Computed values

- V_O in amorphous In-Ga-Zn-O (In:Ga:Zn = 2:1:1 at. ratio), 171-atom cell, configuration 2: DD-PBE0 + transition-state theory with r2SCAN prefactors (remark: a learned potential made the glass; not checked against measurements; corrected for the glass's own relaxation) activation energy for defect diffusion (charge +2, 100–400 °C) 1.24 eV, log10 D<sub>0</sub> (cm²/s), q = +2, 100–400 °C -0.5
- H at an interstitial site in amorphous Sn-Zn oxide (Sn:Zn = 1:1 at. ratio), 155-atom cell, configuration 4: HSE06 + transition-state theory with r2SCAN prefactors (remark: a learned potential made the glass; the activation energy is too high, to judge by measurements on In-Ga-Zn oxides) activation energy for defect diffusion (charge +1, 100–400 °C) 1.18 eV, log10 D<sub>0</sub> (cm²/s), q = +1, 100–400 °C -1.9
- H at an interstitial site in amorphous In-Zn oxide (In:Zn = 1:2 at. ratio), 156-atom cell, configuration 7: HSE06 + transition-state theory with r2SCAN prefactors (remark: a learned potential made the glass; the activation energy is too high, to judge by measurements; corrected for the glass's own relaxation) activation energy for defect diffusion (charge +1, 100–400 °C) 1.03 eV, log10 D<sub>0</sub> (cm²/s), q = +1, 100–400 °C -1.5
- H_i in a-SnO<sub>2</sub>, 156-atom cell, configuration 5: HSE06 + transition-state theory with r2SCAN prefactors (remark: a learned potential made the glass; the activation energy is too high, to judge by measurements on In-Ga-Zn oxides) activation energy for defect diffusion (charge +1, 100–400 °C) 1.08 eV, log10 D<sub>0</sub> (cm²/s), q = +1, 100–400 °C -1.4
- H at an interstitial site in amorphous In-Mg oxide (In:Mg = 5:1 at. ratio), mean of the samples: HISS + transition-state theory with r2SCAN prefactors (remark: a learned potential made the glass; the activation energy is too high, to judge by measurements on In-Ga-Zn oxides) activation energy for defect diffusion (charge +1, 100–400 °C) 1.32 eV
- interstitial H in amorphous In-Sn oxide (In:Sn = 5:1), 155-atom sample no. 2: HISS + transition-state theory with r2SCAN prefactors (remark: a learned potential made the glass; the activation energy is too high, to judge by measurements on In-Ga-Zn oxides) activation energy for defect diffusion (charge +1, 100–400 °C) 1.39 eV, log10 D<sub>0</sub> (cm²/s), q = +1, 100–400 °C -2.0
- H_i in a-In-Al-Zn-O (In:Al:Zn = 3:1:2), 154-atom cell, configuration 3: HSE06 (relaxed in HSE06) + transition-state theory with r2SCAN prefactors (remark: a learned potential made the glass; the activation energy is too high, to judge by measurements on In-Ga-Zn oxides) activation energy for defect diffusion (charge +1, 100–400 °C) 1.43 eV, log10 D<sub>0</sub> (cm²/s), q = +1, 100–400 °C -0.9
- V_O in amorphous In-Ga-Zn-O (In:Ga:Zn = 5:1:3 at. ratio), 168-atom cell, configuration 2: HSE06 + transition-state theory with r2SCAN prefactors (remark: a learned potential made the glass; not checked against measurements; corrected for the glass's own relaxation) activation energy for defect diffusion (charge +2, 100–400 °C) 1.30 eV, log10 D<sub>0</sub> (cm²/s), q = +2, 100–400 °C -1.3
- interstitial H in amorphous In-Sn-Zn oxide (In:Sn:Zn = 1:1:1), 150-atom sample no. 6: DD-PBE0 + transition-state theory with r2SCAN prefactors (remark: a learned potential made the glass; the activation energy is too high, to judge by measurements on In-Ga-Zn oxides) activation energy for defect diffusion (charge +1, 100–400 °C) 1.40 eV, log10 D<sub>0</sub> (cm²/s), q = +1, 100–400 °C -1.1
- interstitial H in amorphous In-Sn oxide (In:Sn = 9:1), 153-atom sample no. 1: r2SCAN + transition-state theory (remark: a learned potential made the glass; the activation energy is too high, to judge by measurements on In-Ga-Zn oxides) activation energy for defect diffusion (charge +1, 100–400 °C) 1.16 eV, log10 D<sub>0</sub> (cm²/s), q = +1, 100–400 °C -2.2
- H_i in a-In-Ga-Zn-O (In:Ga:Zn = 4:1:1), 174-atom cell, configuration 3: DD-PBE0 + transition-state theory with r2SCAN prefactors (remark: a learned potential made the glass; the activation energy is too high, to judge by measurements) activation energy for defect diffusion (charge +1, 100–400 °C) 1.13 eV, log10 D<sub>0</sub> (cm²/s), q = +1, 100–400 °C -2.3
- V_O in a-In<sub>2</sub>O<sub>3</sub>, 180-atom cell, configuration 2: r2SCAN + transition-state theory (remark: a learned potential made the glass; not checked against measurements; corrected for the glass's own relaxation) activation energy for defect diffusion (charge +2, 100–400 °C) 1.38 eV, log10 D<sub>0</sub> (cm²/s), q = +2, 100–400 °C -1.0